Ti3C2O [C2/m, monoclinic], neutral v_C (site 3 of 3), 36 atoms/cell | rev-vdW-DF2 | average DOS within approximately ±0.4 eV of the Fermi level: 0.392 states/eV per atom
RhPtAl2 [Cmmm, orthorhombic], neutral Al_Pt, 32 atoms/cell | DFT-r2SCAN | average DOS within approximately ±0.4 eV of the Fermi level: 0.314 states/eV per atom
AlB2-type TaB2, Sb_Ta, with 12.5% antimony | vdW-DF-cx | average DOS within approximately ±0.4 eV of the Fermi level: 0.331 states/eV per atom
Hf2Se3Te [Pm, monoclinic], neutral Se_Te, 24 atoms/cell | rVV10 | average DOS within approximately ±0.4 eV of the Fermi level: 0.116 states/eV per atom
CaY2Cu [P4/mmm, tetragonal], Zn_Cu, substitution level 1/8 | DFT (LDA) | average DOS within approximately ±0.4 eV of the Fermi level: 1.303 states/eV per atom
Zr2AlC [Cmcm, orthorhombic] | HSE12s | average DOS within approximately ±0.4 eV of the Fermi level: 0.294 states/eV per atom
Co5Ni2Al7 [P-1, triclinic] | DFT-PBEsol (remark: doubtful: it relaxed to a cell whose proportions differ from the given one's by over 8%) | average DOS within approximately ±0.4 eV of the Fermi level: 0.570 states/eV per atom | spin polarization ratio near the Fermi energy: 2.68 % | largest local magnetic moment (spin contribution): 0.125 μB
γ-TiAl, Si_Ti, substitution level 1/16 | DFT-PBEsol | average DOS within approximately ±0.4 eV of the Fermi level: 0.800 states/eV per atom
gamma-MoC [P-6m2, hexagonal], Zn_Mo, substitution level 1/18 | DFT (LDA) | average DOS within approximately ±0.4 eV of the Fermi level: 0.298 states/eV per atom
HfZrTi2N4 [R-3m] | DFT-r2SCAN | average DOS within approximately ±0.4 eV of the Fermi level: 0.387 states/eV per atom
SrZrCu10 [Pmmm, orthorhombic], Pd_Cu (site 2 of 5), substitution level 1/20 | DFT-PBEsol | average DOS within approximately ±0.4 eV of the Fermi level: 0.536 states/eV per atom
PdIn [Pm-3m], Ca substituting for Pd, 1 in 16 | DFT-PBEsol | average DOS within approximately ±0.4 eV of the Fermi level: 0.378 states/eV per atom
Ge4Si5C3 [P3m1, trigonal] | SCAN | average DOS within approximately ±0.4 eV of the Fermi level: 0.147 states/eV per atom
Y4SiSeS2 [P2/m, monoclinic], N_S (site 1 of 2), with 25% nitrogen | HSE03 | average DOS within approximately ±0.4 eV of the Fermi level: 0.274 states/eV per atom
MoRh3Al2 [P4/mmm], Cu substituting for Rh (13-fold site), 1 in 12 | MS0 | average DOS within approximately ±0.4 eV of the Fermi level: 0.409 states/eV per atom
SmRh6Ge4 [P-6m2] | DFT-r2SCAN | average DOS within approximately ±0.4 eV of the Fermi level: 0.844 states/eV per atom | spin polarization ratio near the Fermi energy: 54.10 %